Simulation summary

Formula & Symmetry & Method & Result \\
\hline
ZrFePH & P4/nmm, #129 & DFT-r2SCAN & atomic volume 11.2 Å³/atom \\
Au3Sb2Te2 & P-1, #2 & r2SCAN+rVV10 & bulk elastic modulus 40 GPa \\
Sr2Pt3Si & Pmm2, #25 & DFT-HSE06 & computed band gap Eg 0.00 eV \\
Rb5LiO2Se & P4/mmm, #123 & DFT-HSE06 & computed minimum direct energy gap 2.07 eV; computed Eg (with SOC) 2.05 eV \\
V5MoAl2 & P-4m2, #115 & DFT-r2SCAN & density of states at the Fermi level 0.90 per eV per atom \\
Hf2V3Ir & R-3m, #166 & DFT-r2SCAN & imaginary dielectric function ε2 (interband only) at 0.5 eV 41; imaginary dielectric function ε2 (interband only) at 0.75 eV 64; imaginary dielectric function ε2 (interband only) at 1 eV 50; imaginary dielectric function ε2 (interband only) at 1.25 eV 45; imaginary dielectric function ε2 (interband only) at 1.5 eV 45; imaginary dielectric function ε2 (interband only) at 2 eV 35 \\
TiW(PO4)3 & R3c, #161 & r2SCAN+U & per-atom electron population of the occupied Ti(3d) states 1.9; occupied Ti 3d band center relative to the valence band maximum -5.46 eV; per-atom electron population of the occupied W(5d) states 3.2; occupied W 5d band center relative to the valence band maximum -5.60 eV; per-atom electron population of the occupied P(3p) states 1.0; occupied P 3p band center relative to the valence band maximum -6.83 eV \\
Ga4SnS7 & Pmn21, #31 & DFT-r2SCAN & avg. Bader charge (Ga) 1.32 e; avg. Bader charge (Sn) 1.11 e; avg. Bader charge (S) -0.91 e \\